compound, symmetry, system, functional, result
Hf2ZrTiN4, Pmmm, -, MS1, DOS within ~0.2 eV of EF 0.352 states/eV per atom
Nb3MoC4, R-3m, -, vdW-DF-cx, DOS within ~0.2 eV of EF 0.408 states/eV per atom
Rh5Au, P4/mmm, lattice fixed to that of Rh5Ni, r²SCAN, DOS within ~0.2 eV of EF 1.141 states/eV per atom
Ti2HfMoC4, C2/m, (001) plane strained biaxially by -0.75%, PBEsol, DOS within ~0.2 eV of EF 0.326 states/eV per atom; total energy per atom referenced to zero strain 2.402 meV per atom; mean biaxial stress (tension positive) -4.892 GPa
Y4SeTe2, R-3m, -, r2SCAN+D3(BJ)-ATM, DOS within ~0.2 eV of EF 0.870 states/eV per atom
PtAgCuAl, Pmmm, -, PBEsol, DOS within ~0.2 eV of EF 0.383 states/eV per atom; average band velocity magnitude at EF 6.838 10⁵ m/s
MnPtNiIn, F-43m, external pressure of 4 GPa, r²SCAN, DOS within ~0.2 eV of EF 0.567 states/eV per atom; average band velocity magnitude at EF 5.693 10⁵ m/s; spin polarization ratio near the Fermi energy -40.21 %; maximum local spin moment 3.949 Bohr magnetons
MnFe2Si, Fm-3m, (001) plane strained biaxially by -1%, PBEsol, DOS within ~0.2 eV of EF 0.943 states/eV per atom; average band velocity magnitude at EF 1.360 10⁵ m/s; spin polarization ratio near the Fermi energy 97.60 %; maximum local spin moment 2.405 Bohr magnetons; magnetocrystalline anisotropy energy (positive for an easy axis) -0.005 meV per atom; MAE per unit volume (positive for easy-axis anisotropy) -0.078 MJ/m³
Mg2Pd6B, Fm-3m, uniaxially strained by -1.5% along [110], r²SCAN, DOS within ~0.2 eV of EF 0.294 states/eV per atom; total energy per atom referenced to zero strain 1.756 meV per atom; σ_uniaxial (tensile > 0) -2.577 GPa
In2AlP3, C2/m, (001) plane strained biaxially by +0.75%, LDA, DOS within ~0.2 eV of EF 0.323 states/eV per atom
In2Se, C2/m, (100) plane strained biaxially by +2.4%, PBEsol, DOS within ~0.2 eV of EF 0.149 states/eV per atom; total energy per atom referenced to zero strain 4.439 meV per atom; mean biaxial stress (tension positive) 1.183 GPa
Pt5PbGe, P4/mmm, -, r2SCAN+SOC, DOS within ~0.2 eV of EF 0.143 states/eV per atom